DFT results

Mg₂YPt₉ (space group P4/mmm), Cu on the Mg site (Cu_Mg), 1 in 4; OFR2 (remark: doubtful: it includes the strain energy of another functional's geometry); substitution energy 2.10 eV